Calculations on the band of the Si-H stretch of SiH bonded to Ge and two Si (one mode per cell) at the reacting site before the step Si2H6(g) → Si2H5* + H* (at two bonded surface atoms (bare Ge and bare Ge)) on otherwise H-covered Si(110) (1.3 nm² cell) with r²SCAN+rVV10 (remark: not checked against measurements; this method's intensities are noisy on Si and Ge, and weak ones by twofold or more) yield an IR intensity per cell with the field normal to the surface of 10 km/mol.